a-SiO2 with an OH site density of 4.1 sites/nm², reaction [C2H5O]* + MoCl5 → Cl* + [C2H5O]MoCl4 at a full inhibitor layer of ethanol (bound by EtOH + OH* → C2H5O* + H2O; 3.4 per nm²), 1.45 nm² cell / optB88-vdW//r2SCAN+rVV10 (remark: not checked against measurements; one patch of a glass that a learned potential made; the slab has a lower form) / transition-state level, with the zero of energy at the separated reactants: 0.21 eV / Ea from the adsorbed state: 1.06 eV / reaction energy from the separated reactants to the adsorbed products: -0.94 eV / overall reaction energy, separated reactants to separated products: 0.09 eV
Ru(0001) (clean surface), reaction HfCp(OMe)3 → Hf(C5H5)(OMe)2* + OMe* (HfCp(OMe)3 = (cyclopentadienyl)trimethoxohafnium) at a full inhibitor layer of butanethiol (bound by BuSH → C4H9S* + ½ H2; 5.7 per nm²), less one molecule per cell,, 1.57 nm² cell / r2SCAN+rVV10 (remark: not checked against measurements; from a constrained structure, not a true saddle) / transition-state level, with the zero of energy at the separated reactants: 2.72 eV / Ea from the adsorbed state: 3.45 eV / shift of the transition-state energy by the inhibitor, inhibited less uninhibited surface, each at its best site: 5.16 eV
amorphous Al2O3 with 7.2 OH per nm², reaction [C2H5O]* + Mo(cht)(CO)3 → [C2H5O]Mo(cht)(CO)2* + CO (Mo(cht)(CO)3 = tricarbonyl(cycloheptatriene)molybdenum) at a full inhibitor layer of ethanol (bound by EtOH + OH* → C2H5O* + H2O; 5.4 per nm²), 1.11 nm² cell / rev-vdW-DF2//r2SCAN+rVV10 (remark: not checked against measurements; a spectator ligand has slipped on or left its metal; an unconfirmed saddle; one patch of a glass that a learned potential made; the slab has a lower form) / transition-state level, with the zero of energy at the separated reactants: 2.07 eV / Ea from the adsorbed state: 2.63 eV
W(110) (clean surface), reaction MoCp2H2 → MoH(C5H5)2* + H* (MoCp2H2 = bis(cyclopentadienyl)dihydridomolybdenum) at a full inhibitor layer of acetylacetone (enol) (bound by Hacac → C5H7O2* + ½ H2; 2.7 per nm²), 1.48 nm² cell / r2SCAN+rVV10 (remark: not checked against measurements; a higher saddle may lie on the way; from a constrained structure, not a true saddle; other bonds change too; the inhibitors move aside, over an unknown barrier; the top may be a constrained point on the way into the layer) / transition-state level, with the zero of energy at the separated reactants: 2.06 eV / shift of the transition-state energy by the inhibitor, inhibited less uninhibited surface, each at its best site: 7.12 eV